DFT results

MnLaGeO₅ (No. 2)
functional: r2SCAN+U and HSE06
position of the strongest infrared absorption band: 605 cm^-1
integrated intensity of the strongest infrared absorption band: 1324 km/mol
total integrated IR intensity: 6417 km/mol
frequency of the highest polar LO mode: 815 cm^-1

VLaF₅ (No. 15)
functional: r2SCAN+U and HSE06
position of the strongest infrared absorption band: 446 cm^-1
integrated intensity of the strongest infrared absorption band: 739 km/mol
total integrated IR intensity: 2039 km/mol
frequency of the highest polar LO mode: 591 cm^-1

Mg₂CuF₆ (No. 136)
functional: r2SCAN and HSE06
position of the strongest infrared absorption band: 491 cm^-1
integrated intensity of the strongest infrared absorption band: 751 km/mol
total integrated IR intensity: 2345 km/mol
frequency of the highest polar LO mode: 620 cm^-1

ZnCaO₂ (No. 62)
functional: r2SCAN
position of the strongest infrared absorption band: 282 cm^-1
integrated intensity of the strongest infrared absorption band: 474 km/mol
total integrated IR intensity: 2498 km/mol
frequency of the highest polar LO mode: 632 cm^-1